DFT results

[r²SCAN] Zr2TiNiPd3As4 [Pm]: absolute value of eQV_zz/h at the nickel nucleus = 6.90 MHz, position of the highest-frequency peak in the nickel NQR spectrum = 3.59 MHz
[r²SCAN] BaNi2Zn9 [I4_1/amd]: absolute value of eQV_zz/h at the nickel nucleus = 10.4 MHz, position of the highest-frequency peak in the nickel NQR spectrum = 5.25 MHz